First-principles data

Formula	Space group	Functional	Remark	Formation energy [eV per atom]
Ni2CuTe2S4	Cm, monoclinic	HSE06+D3(BJ)	-	-0.23
Zr4C2SbS	P-6m2, hexagonal	SG4	doubtful: it includes the strain energy of another functional's geometry	-1.18